HSE06 gives selenium substituting for oxygen (Se_O) (site 2 of 2) in orthorhombic bismuth(III) phosphate [Cmcm, #63] (6.25% Se-doped) a mean distance from the doped site to its nearest neighbour of 2.192 Å and a change in volume per atom of 12.68 %.

PBEsol predicts that tetragonal CuMgZr4 [P4/mmm, #123] has a volume of 20.5 Å³/atom.

LDA gives the (110) surface plane of orthorhombic AuGa [Pnma, #62] (4.7 Å thin film) a density of states within about 0.2 eV of the Fermi level of 0.383 states/eV per atom.

DD-PBE0 predicts that Au substituting for Sn in Sr3Sn2O7 [Cmcm] (1 in 4) (remark: doubtful: the cell's symmetry or starting geometry may have kept it from a lower structure) has a theoretical widest gap near the Fermi level of 1.272 eV and a theoretical gap between filled and empty levels of 0.000 eV.

HSE06 predicts that niobium substituting for molybdenum (Nb_Mo) in cubic MoV3 [Fm-3m, #225] (1 out of 8) has a substitution energy of 0.57 eV.

HSE06 gives tin substituting for indium (Sn_In) in L21 Au2HfIn (1 out of 8) a density of states within about 0.4 eV of the Fermi level of 0.286 states/eV per atom.

PBEsol predicts that phosphorus substituting for selenium (P_Se) in hexagonal SSeTlY [P6_3mc, #186] (1 out of 8) has a theoretical widest gap near the Fermi level of 1.052 eV and a theoretical gap between filled and empty levels of 0.000 eV.

HSE06 gives monoclinic Hg2MgSe3 [Cm, #8] a hole mass (harmonic mean over directions) of 0.198 m_e.